Within HSE, RhAuCu4 (space group No. 47) is found to have a calculated band gap of 0.00 eV.
Within GGA-PBEsol, YRu3Si2 (space group No. 191) (+2% biaxial strain in the (10-10) plane, other dimensions held) (remark: doubtful) is found to have a density of states within about 0.2 eV of the Fermi energy of 0.995 states/eV per atom.
Within HSE, K3TaSeTe3 (space group R3m) is found to have a calculated band gap of 1.95 eV.
Within GGA-PBEsol, ordered Ba0.5Sr0.5Co2O4 (space group No. 147) (+1.5% uniaxial strain along [0001]) is found to have a highest spin moment of any atom of 2.041 Bohr magnetons, a strain energy per atom of 0.967 meV atom⁻¹ and a longitudinal stress in uniaxial tension (+) or compression (−) of 1.540 GPa.
Sc4Sb2AsP (space group P-3m1) was studied in MACE-MPA-0 (machine-learned potential), where its average volume per atom equals 22.4 Å³ per atom.
AgCuAl2S4 (space group I-42m) (+1% biaxial strain in the (001) plane) was studied in vdW-DF, where its calculated lowest direct band-gap energy E_dir equals 1.683 eV.
Within PET-MAD-S 1.6 (machine-learned potential), Pb4HgTe5 (space group No. 139) (-2% biaxial strain in the (001) plane) is found to have an average volume per atom of 32.9 Å³ per atom.
Within PBEsol+DMFT, Co4IrRhSi2 (space group No. 115) is found to have a largest persistent d-electron local moment in the paramagnet of 1.483 Bohr magnetons, a maximum equal-time d-shell moment of 1.805 Bohr magnetons and a mass enhancement factor of 3.953.
Zr2PtNiSi4 (space group No. 36) (Cmc21 order with 50% unlike pairs) was studied in GGA-PBEsol, where its density of states within about 0.4 eV of the Fermi energy equals 0.483 states/eV per atom and its total-energy difference E − E(ordered Pm) equals -10.43 meV atom⁻¹.
Within SOGGA11, Co3Pt2 (space group No. 164) (+1.5% biaxial strain in the (0001) plane, other dimensions held) is found to have a density of states within about 0.2 eV of the Fermi energy of 1.138 states/eV per atom, a degree of spin polarisation around E_F of -41.18 %, a highest spin moment of any atom of 1.889 Bohr magnetons, a strain energy per atom of 8.989 meV atom⁻¹ and a mean in-plane stress (negative in compression) of 7.336 GPa.
Within GGA-PBEsol, AgAuAl (space group No. 63) is found to have a density of states within about 0.4 eV of the Fermi energy of 0.244 states/eV per atom and a total-energy difference E − E(ordered Fmm2) of -12.51 meV atom⁻¹.
Within GGA-PBEsol, ordered ZrAs0.25P0.75 (space group No. 221) (remark: doubtful) is found to have a density of states within about 0.2 eV of the Fermi energy of 0.428 states/eV per atom.